DFT results

Within r²SCAN+rVV10, a surface Rh atom (bonded to 9 Rh, and to C of the adsorbate; 0.1 Å above the adsorbate-free surface's top heavy atom; one of 2 alike) beside intact adsorbed CH2 on clean Rh(111) surface (coverage 1.01 per nm²) (remark: at best metastable, as a reacted form is lower) is found to have a lower end of the Rh–Rh bond-length range of 2.66 Å, a maximum Rh–Rh bond length of 2.74 Å and a distance from surface Rh to the bonded C atom of the adsorbate of 2.01 Å.